Calculated properties

Within HSE06, LaYAl2O6 (Pmma) (Pmma order with 33% unlike pairs) is found to have a computed band gap of 5.56 eV.

Within OFR2, Rh4CuAl3 (Pmmm) (at 4.5 GPa) is found to have a density of states within about 0.2 eV of the Fermi level of 0.418 states/eV per atom.

Within LDA, LuLaO3 (P3m1) is found to have a volume of 13.9 Å³/atom.

BaYLiS3 (P21/m) was studied in GW (G0W0 from PBE), where its computed smallest direct gap equals 3.121 eV.

RhV7 (I4/mmm) was studied in MACE-MPA-0 (machine-learned potential), where its shear modulus (Hill average) equals 58.74 GPa, its Young's modulus (Hill average) equals 160.9 GPa, its elastic constant C11 equals 275.6 GPa, its elastic constant C12 equals 189.8 GPa, its elastic constant C13 equals 154.2 GPa and its elastic constant C33 equals 310.6 GPa.

Within v2-sregTM, Mo2Sb3 (R-3c) is found to have a computed band gap of 0.00 eV.

Within AM05, PdCaO3 (P6_3mc) is found to have a volume of 13.6 Å³/atom.

CuPtF4 (Immm) (ε_[100] = +3%, uniaxial) was studied in HSE06, where its density of states within about 0.2 eV of the Fermi level equals 0.140 states/eV per atom and its spin polarisation near the Fermi level equals -56.98 %.

VBr3 (C2/m) (constrained to the VCl3 lattice) was studied in HSE06+D3(BJ) (remark: doubtful), where its computed band gap equals 1.84 eV.

TiSi (P4/mmm) was studied in HSE06 (remark: doubtful), where its mean Fermi velocity equals 6.105 10⁵ m/s.

Ni3Pt3Co2 (Cm) was studied in EAM (force field), where its lowest optical phonon at the zone centre (negative if imaginary) equals 59.71 cm⁻¹.

RuTa2Si2 (P4/mbm) was studied in PET-OMat-S (machine-learned potential), where its volume equals 15.2 Å³/atom.

Ge3Sn8C (P3m1) (+3% equibiaxial strain in (0001)) was studied in rMS-RPBEl, where its density of states within about 0.4 eV of the Fermi level equals 0.175 states/eV per atom.

Nb3HfSi2C6 (P3m1) was studied in r²SCAN, where its density of states within about 0.4 eV of the Fermi level equals 0.366 states/eV per atom.

Within PBEsol+D3(BJ)-ATM, CaOF (C2/m) (+3.6% equibiaxial strain in (001)) is found to have a computed band gap of 3.66 eV.

Hg3ZnSe4 (Amm2) was studied in MACE-MPA-0 (machine-learned potential), where its bulk modulus equals 42 GPa.